DFT results

* Ta3Ni2(110) surface (I4/mmm), thickness t = 4.5 Å: HSE06 density of electronic states g(E) within roughly 0.2 eV on either side of the Fermi level 0.799 states/eV per atom
* YRh2As2 (P4/nmm): HSE06 density of electronic states g(E) within roughly 0.2 eV on either side of the Fermi level 0.443 states/eV per atom